Q: What does DFT-HSE06 give for AlF6Li3 [C2/m, no. 12]?
A: The calculated bandgap energy is 10.59 eV.

Task: estimate the r2SCAN+U result for O5RuV2 [R-3m, no. 166].
Answer: formation enthalpy -1.83 eV per atom

Task: estimate the DFT-HSE06 result for GeLi2Mn2O5 [Cm, no. 8].
Answer: calculated direct band gap 2.17 eV

Q: What does DFT-r2SCAN give for AlBCo [Cmcm, no. 63]?
A: The volume per atom is 10.1 Å3/atom.

Task: estimate the r2SCAN+U result for Er8Mn7O24 [P-1, no. 2].
Answer: volume per atom 11.0 Å3/atom

Task: estimate the r2SCAN+DMFT at 600 K result for Ag2Cu3O6 [P-1, no. 2].
Answer: magnetic-ion character at the poorer band edge in DMFT, set to 0 if gapless or if a wide band determines the gap 0.00 %

Task: estimate the r2SCAN+rVV10 result for Sn2MoO4 [Pbam].
Answer: ρ_calc 6.25 g cm⁻³, E_hull (compound itself excluded from the hull) 56 meV atom⁻¹ and cohesive energy E_c 5.18 eV per atom

Q: What does r2SCAN+rVV10 give for TaSiN2H [P3m1]?
A: The formation enthalpy is -0.85 eV per atom.

Task: estimate the DFT-r2SCAN result for CuFe2Ni [P4/mmm, no. 123].
Answer: formation enthalpy 0.02 eV per atom

Task: estimate the DFT-HSE06 result for CuK2O2 [Immm, no. 71].
Answer: calculated bandgap energy 3.24 eV

Q: What does r2SCAN+rVV10 give for BaInNb2N5 [Pnma]?
A: The calculated direct band gap is 1.88 eV.

Q: What does DFT-r2SCAN give for Ge3Ti2 [Pmmn, no. 59] (no spin)?
A: The volume per atom is 16.1 Å3/atom.

Q: What does r2SCAN+U give for FeKMgO8P2 [P2_1/c, no. 14]?
A: The ρ_calc is 3.07 g cm⁻³ and the E_hull (compound itself excluded from the hull) is -8 meV atom⁻¹.

Task: estimate the GW (G0W0 from r2SCAN) result for NaSi2N3 [Cmc21].
Answer: calculated bandgap energy 6.58 eV

Q: What does DFT-r2SCAN give for AlBe4Mn [P-6m2, no. 187]?
A: The formation enthalpy is -0.18 eV per atom.

Q: What does r2SCANh give for Na2Cu3O4 [Pnma]?
A: The calculated bandgap energy is 0.00 eV.

Task: estimate the DFT-r2SCAN result for CrFe4Mn3Ti3Zr [Pm, no. 6].
Answer: E_hull (compound itself excluded from the hull) 44 meV atom⁻¹ and density of states at the Fermi energy 0.61 per eV per atom

Task: estimate the DFT-r2SCAN result for Au2BaNbS4 [Cm, no. 8].
Answer: site magnetic moment (max.) 0.24 Bohr magnetons, saturation magnetic polarisation J_s 0.00 T and magnitude of the spin polarization at the Fermi level 12 %

Task: estimate the r2SCAN+rVV10 result for AuO6SbZn2 [P4_2/mmc, no. 131].
Answer: calculated bandgap energy 1.06 eV

Task: estimate the r2SCAN+rVV10 result for Sc4Se5 [I4/m].
Answer: ρ_calc 4.85 g cm⁻³, E_hull (compound itself excluded from the hull) 14 meV atom⁻¹, cohesive energy E_c 5.33 eV per atom and density of states at the Fermi energy 0.41 per eV per atom

Q: What does DFT-r2SCAN give for YMo2N5 [P21/c]?
A: The ρ_calc is 4.76 g cm⁻³ and the cohesive energy E_c is 5.61 eV per atom.

Task: estimate the DFT-r2SCAN result for mackinawite (FeS) (remark: the magnetic order is undecided).
Answer: site magnetic moment (max.) 2.95 Bohr magnetons and saturation magnetic polarisation J_s 0.00 T
Measurements on FeS (hexagonal) find an ordered moment of 4 μB (for Fe, neutron diffraction).

Q: What does r2SCAN+rVV10 give for Pd2S [P-43m, no. 215]?
A: The magnetization M is 0.00 μ_B/atom.

Task: estimate the DFT-r2SCAN result for AlBe8Fe8Si7 [I4mm, no. 107].
Answer: formation enthalpy -0.21 eV per atom